Crystal; Space group; System; Theory; Remark; Result; experiment
IrNi2Sb6(10-11) slab; P-31m; 11.3 Å thick; HISS; -; work function 4.9 eV; -
Ni4Si4Ti2Zr; Immm; -; r2SCAN; -; volume 13 Å³ per atom; -
CuPt6Sb; Fm-3m; In on the Sb site (InSb), 1-in-4 replacement; r2SCAN; -; "lattice constant a 7.909 Å; mean distance from the doped site to its 12 nearest neighbours 2.796 Å; change in volume per atom -0.226 %"; -
MoN2Nb; Pmma; neutral N vacancy (VN) (next to 4 Mo and 2 Nb), cell size N_atoms = 32; PBEsol; -; density of states within about 0.4 eV of the Fermi level 0.411 states/eV per atom; -
Br2Cl4CsKMn; I-4m2; -; r2SCAN; doubtful; hole mass (harmonic mean over directions) 1.292 m_e; -
cubic CdO2; Pa-3; neutral O vacancy, 24-atom cell, Cd-rich; HSE06; doubtful: it includes the strain energy of another functional's geometry; formation energy -0.3 eV; -
MgZnGa4O8; R3m; neutral Ga vacancy (6-fold site), 56-atom cell; HSE06; -; "calculated widest gap near the Fermi level 2.275 eV; net spin moment of the cell 3 μB; largest spin moment on one atom 0.753 μB"; undoped Zn0.5Mg0.5Ga2O4 (alloy, spinel, Fd-3m): optical gap 4.75 eV (single crystal, optical absorption)
AlCTa2 MAX phase(11-20) slab; P6_3/mmc; 4.6 Å thick; PBEsol; -; work function 3.9 eV; -